Calculated properties

formula	symmetry	case	method	calculated E_g [eV]
tetragonal GeZr₄O₁₀	#139	-	PBE	0.16
hexagonal Pd₄GeSi	#187	under 2.5 GPa pressure	LDA	0.00